First-principles data

With HSE06 hybrid DFT, we obtain for interstitial H near the interface of pseudomorphic Al0.25Ga0.75N on GaN(0001) (5.2 Å into the Al0.25Ga0.75N from interface 2, the N face, (000-1), of GaN against Al0.25Ga0.75N, bonded to 1 Ga + 1 N at charge +1, bonded to 3 Ga at charge -1) (remark: one site in one model) a net spin moment (charge state +1) of 0.00 μB, a length of the H atom's shortest bond, to N (charge state +1) of 1.005 Å and an intrinsic atomic orbital (IAO) charge of the H atom (charge state +1) of 0.24 e.
With HSE06 hybrid DFT, we obtain for oxygen vacancy with incorporated nitrogen near the interface between amorphous Al₂O₃ and the amorphous InGaZnO₄ beneath it (0.7 Å into the amorphous InGaZnO4 from interface 2) (remark: one site in one model) a net spin moment (charge state +1) of 0.00 μB, a length of the N atom's shortest bond, to O (charge state +1) of 1.545 Å and an intrinsic atomic orbital (IAO) charge of the N atom (charge state +1) of -0.60 e.
With HSE06 hybrid DFT, we obtain for interstitial Si inside the layer in free-standing monolayer 2H-WSe2 (remark: the same atoms are lower as another defect; such sites, shapes and spins missed their lab check) a net spin moment (charge +1) of 1 μB, a distance from the Si atom to its nearest neighbour, Se (charge +1) of 2.29 Å, a Bader charge of the Si atom (charge +1) of 1.01 e, a net spin moment (charge 0) of 0.0 μB, a distance from the Si atom to its nearest neighbour, W (charge 0) of 2.29 Å and a Bader charge of the Si atom (charge 0) of 1.86 e.
With HSE06 hybrid DFT, we obtain for a Si dangling bond (backed by three O) with B in place of the Si near the interface of SiO2 on Si(110) (4.3 Å into the amorphous SiO2 from interface 2) (remark: one site in one model) a net spin moment (charge state 0) of 0.00 μB, a length of the B atom's shortest bond, to O (charge state 0) of 1.35 Å and an intrinsic atomic orbital (IAO) charge of the B atom (charge state 0) of 0.73 e.
Calculations on an O vacancy with added H near the interface of SiO2 on 4H-SiC(11-20) (0.6 Å into the amorphous SiO2 from interface 1) with HSE06 hybrid DFT (remark: one site in one model; the passivant doesn't stay bonded at the defect) yield a net spin moment (charge state 0) of 1 μB, a length of the H atom's shortest bond, to O (charge state 0) of 0.965 Å, an intrinsic atomic orbital (IAO) charge of the H atom (charge state 0) of 0.40 e and a largest Hirshfeld spin of one atom, on C (charge state 0) of 0.56 μB.
Calculations on the Ga-for-In substitution with H introduced near the bixbyite In₂O₃(001)/amorphous Al₂O₃ heterointerface (3.7 Å into the bixbyite In2O3 from interface 1) with HSE06 hybrid DFT (remark: one site in one model) yield a net spin moment (charge state +1) of 0.00 μB.
Calculations on an N vacancy near the interface of SiO2 on GaN(1-100) (4.4 Å into the GaN from interface 2, at a site bonded to 4 Ga) with HSE06 hybrid DFT (remark: one site in one model) yield a net spin moment (charge state 0) of 1 μB, a shortest distance across the vacancy, Ga-Ga (charge state 0) of 2.85 Å and a largest Hirshfeld spin of one atom, on Ga (charge state 0) of 0.16 μB.
Calculations on V_O with 2 added H near the a-SiO₂/a-InGaZnO₄ interface (1.3 Å into the amorphous InGaZnO4 from interface 1) with HSE06 hybrid DFT (remark: one site in one model) yield a net spin moment (charge state +2) of 0.00 μB.
With HSE06 hybrid DFT, we obtain for S-substitutional P in freestanding ML 1T-HfS₂ (remark: such sites, shapes and spins missed their lab check) a net spin moment (charge 0) of 1 μB, a distance from the P atom to its nearest neighbour, Hf (charge 0) of 2.59 Å, a Bader charge of the P atom (charge 0) of -1.00 e, a net spin moment (charge -1) of 0.0 μB, a distance from the P atom to its nearest neighbour, Hf (charge -1) of 2.51 Å and a Bader charge of the P atom (charge -1) of -1.31 e.
Calculations on nitrogen vacancy near the Si₃N₄/Si(001) interface (3.2 Å into the amorphous Si3N4 from interface 1, at a site bonded to 3 Si) with HSE06 hybrid DFT (remark: one site in one model; the defect moves or rebonds away from this site) yield a net spin moment (charge state -1) of 0.00 μB and a shortest distance across the vacancy, Si-Si (charge state -1) of 2.26 Å.
With HSE06 hybrid DFT, we obtain for an O vacancy with added Cl near the interface of amorphous HfO2 on amorphous In2O3 (2.0 Å into the amorphous HfO2 from interface 1) (remark: one site in one model) a net spin moment (charge state +2) of 1 μB, a length of the Cl atom's shortest bond, to Hf (charge state +2) of 2.521 Å, an intrinsic atomic orbital (IAO) charge of the Cl atom (charge state +2) of -0.18 e and a largest Hirshfeld spin of one atom, on O (charge state +2) of 0.54 μB.
Calculations on In on Mo's site in free-standing monolayer 2H-MoSe2 with HSE06 hybrid DFT (remark: the spin is unsure; may be a broken-symmetry spin state; such sites, shapes and spins missed their lab check) yield a net spin moment (charge -1) of 2 μB.
With HSE06 hybrid DFT, we obtain for H_i point defect near the interface of a-ZrO₂ on a-Al₂O₃ (2.2 Å into the amorphous Al2O3 from interface 1, bonded to 1 O at charge +1, bonded to 1 Al at charge -1) (remark: one site in one model) a net spin moment (charge state +1) of 0.00 μB, a length of the H atom's shortest bond, to O (charge state +1) of 1.002 Å and an intrinsic atomic orbital (IAO) charge of the H atom (charge state +1) of 0.38 e.
With HSE06 hybrid DFT, we obtain for an adatom of Hf on free-standing monolayer h-BN (remark: such sites, shapes and spins missed their lab check) a net spin moment (charge +2) of 2 μB, a distance from the Hf atom to its nearest neighbour, N (charge +2) of 2.31 Å, a Bader charge of the Hf atom (charge +2) of 1.51 e, a net spin moment (charge +1) of 3 μB, a distance from the Hf atom to its nearest neighbour, N (charge +1) of 2.44 Å and a Bader charge of the Hf atom (charge +1) of 0.98 e.
Calculations on substitutional Al on an Ga site with added H near the amorphous HfO₂/amorphous InGa₃Zn₂O₈ interface (3.0 Å into the amorphous InGa3Zn2O8 from interface 1) with HSE06 hybrid DFT (remark: one site in one model) yield a net spin moment (charge state +1) of 0.00 μB.
Calculations on a Si dangling bond (backed by two Ge and one Si) with B in place of the Si near the interface of HfO2/SiO2 on Si0.75Ge0.25(001) strained to Si (0.6 Å into the Si0.75Ge0.25 from interface 4, the lower (001) face of Si0.75Ge0.25 against SiO2) with HSE06 hybrid DFT (remark: one site in one model) yield a net spin moment (charge state 0) of 0.00 μB, a length of the B atom's shortest bond, to Ge (charge state 0) of 2.046 Å and an intrinsic atomic orbital (IAO) charge of the B atom (charge state 0) of -0.39 e.
With HSE06 hybrid DFT, we obtain for N occupying a lattice site of Si with additional H near the interface between a film of Al₂O₃ and its Si(001) substrate (3.5 Å into the Si from interface 1, the upper (001) face of Si against Al2O3) (remark: one site in one model; the passivant doesn't stay bonded at the defect) a net spin moment (charge state 0) of 0.00 μB.
Calculations on substitutional W on an Ga site with added H near the amorphous Al₂O₃/amorphous InGa₃Zn₂O₈ interface (0.6 Å into the amorphous InGa3Zn2O8 from interface 1) with HSE06 hybrid DFT (remark: one site in one model) yield a net spin moment (charge state +1) of 1 μB and a largest Hirshfeld spin of one atom, on W (charge state +1) of 0.81 μB.
With HSE06 hybrid DFT, we obtain for Ta on Zr's site in free-standing monolayer 1T-ZrSe2 (remark: such sites, shapes and spins missed their lab check) a net spin moment (charge -1) of 2 μB, a distance from the Ta atom to its nearest neighbour, Se (charge -1) of 2.63 Å, a Bader charge of the Ta atom (charge -1) of 1.78 e, a net spin moment (charge -2) of 3 μB, a distance from the Ta atom to its nearest neighbour, Se (charge -2) of 2.65 Å and a Bader charge of the Ta atom (charge -2) of 1.71 e.
Calculations on O_i point defect near the interface of a-HfO₂ on a-InGaZn₄O₇ (3.1 Å into the amorphous InGaZn4O7 from interface 1, bonded to 1 Ga + 1 In + 2 Zn at charge 0, bonded to 1 Ga + 1 In + 2 Zn at charge -2) with HSE06 hybrid DFT (remark: one site in one model) yield a net spin moment (charge state 0) of 0.00 μB, a length of the O atom's shortest bond, to Ga (charge state 0) of 1.909 Å and an intrinsic atomic orbital (IAO) charge of the O atom (charge state 0) of -1.04 e.
With HSE06 hybrid DFT, we obtain for H_i point defect near the interface of a-HfO₂ on a-Al₂O₃ (1.9 Å into the amorphous Al2O3 from interface 2, bonded to 1 O at charge +1, bonded to 2 Hf at charge -1) (remark: one site in one model; the H stays a proton, with its electrons on the stack's own atoms) a net spin moment (charge state 0) of 1 μB, a length of the H atom's shortest bond, to O (charge state 0) of 0.964 Å, an intrinsic atomic orbital (IAO) charge of the H atom (charge state 0) of 0.40 e and a largest Hirshfeld spin of one atom, on Hf (charge state 0) of 0.30 μB.
Calculations on interstitial H near the SiO₂/Al₀.₂₅Ga₀.₇₅N interfaces on both polar faces (4.8 Å into the Al0.25Ga0.75N from interface 2, the N face, (000-1), of Al0.25Ga0.75N against SiO2, bonded to 1 N at charge +1, bonded to 2 Al + 1 Ga at charge -1) with HSE06 hybrid DFT (remark: one site in one model) yield a net spin moment (charge state 0) of 1 μB, an intrinsic atomic orbital (IAO) charge of the H atom (charge state 0) of 0.04 e and a largest Hirshfeld spin of one atom, on H (charge state 0) of 0.34 μB.
With HSE06 hybrid DFT, we obtain for N substituting for the Si atom at a dangling-bond site (three Si back bonds) near the HfO₂/Si(001) interface (0.7 Å into the Si from interface 2, the lower (001) face of Si against HfO2) (remark: one site in one model) a net spin moment (charge state 0) of 0.00 μB, a length of the N atom's shortest bond, to Si (charge state 0) of 1.827 Å and an intrinsic atomic orbital (IAO) charge of the N atom (charge state 0) of -0.99 e.
With HSE06 hybrid DFT, we obtain for V_O near the orthorhombic Hf₀.₅Zr₀.₅O₂(100)/amorphous SiO₂ interface (0.6 Å into the amorphous SiO2 from interface 1, at a site bonded to 1 Hf + 1 Si) (remark: one site in one model) a net spin moment (charge state +1) of 1 μB, a shortest distance across the vacancy, Si-Hf (charge state +1) of 4.12 Å and a largest Hirshfeld spin of one atom, on Si (charge state +1) of 0.58 μB.
Calculations on a two-Si-backed N dangling-bond trap near the Si₂N₂O-on-Si(001) interface (4.7 Å into the amorphous Si2N2O from interface 2) with HSE06 hybrid DFT (remark: one site in one model) yield a net spin moment (charge state 0) of 1 μB, a length of the N atom's shortest bond, to Si (charge state 0) of 1.71 Å, an intrinsic atomic orbital (IAO) charge of the N atom (charge state 0) of -0.74 e and a largest Hirshfeld spin of one atom, on N (charge state 0) of 0.73 μB.
With HSE06 hybrid DFT, we obtain for free-standing 2H-WS₂ monolayer with Cu at the W site (remark: the spin is unsure; such sites, shapes and spins missed their lab check) a net spin moment (charge 0) of 1 μB and a net spin moment (charge -1) of 4 μB.
With HSE06 hybrid DFT, we obtain for an N dangling bond (backed by three Ga) near the interface of Si3N4 on the polar faces of GaN (1.0 Å into the GaN from interface 2, the N face, (000-1), of GaN against Si3N4) (remark: one site in one model) a net spin moment (charge state -1) of 0.00 μB, a length of the N atom's shortest bond, to Ga (charge state -1) of 1.841 Å and an intrinsic atomic orbital (IAO) charge of the N atom (charge state -1) of -0.93 e.
Calculations on an O vacancy near the interface of amorphous Al2O3 on amorphous InGaZn4O7 (3.7 Å into the amorphous InGaZn4O7 from interface 1, at a site bonded to 1 In + 3 Zn) with HSE06 hybrid DFT (remark: one site in one model) yield a net spin moment (charge state +1) of 1 μB, a shortest distance across the vacancy, Zn-In (charge state +1) of 3.09 Å and a largest Hirshfeld spin of one atom, on In (charge state +1) of 0.39 μB.
With HSE06 hybrid DFT, we obtain for Sb_Ge in free-standing puckered monolayer GeSe (remark: such sites, shapes and spins missed their lab check) a net spin moment (charge -1) of 0.0 μB, a distance from the Sb atom to its nearest neighbour, Se (charge -1) of 2.62 Å, a Bader charge of the Sb atom (charge -1) of 0.53 e, a net spin moment (charge -2) of 1 μB, a distance from the Sb atom to its nearest neighbour, Se (charge -2) of 2.66 Å and a Bader charge of the Sb atom (charge -2) of 0.28 e.
Calculations on a single In atom inserted into the a-Si:H network at 10 at.% H (charge +1, mean over cells' lowest sites) with r2SCAN meta-GGA (remark: a learned potential made the glass) yield a net spin moment of 0 μB.
With HSE06 hybrid DFT, we obtain for an adatom of Pd on free-standing monolayer InSe (remark: such sites, shapes and spins missed their lab check) a net spin moment (charge +1) of 1 μB, a distance from the Pd atom to its nearest neighbour, Se (charge +1) of 2.35 Å, a height of the Pd atom above the sheet's outer atomic plane (charge +1) of 0.09 Å, a Bader charge of the Pd atom (charge +1) of -0.08 e, a net spin moment (charge 0) of 0.0 μB and a distance from the Pd atom to its nearest neighbour, Se (charge 0) of 2.54 Å.